* MnB2 (manganese diboride) [P6/mmm, hexagonal], neutral manganese vacancy (V_Mn), 24 atoms/cell: DFT (PBE) N(E) within ~0.4 eV of EF 0.271 states/eV per atom, spin polarization P close to the Fermi level 19.21 %, net μ_spin per cell 3.79 μ_B, largest atomic spin magnetic moment 2.607 μ_B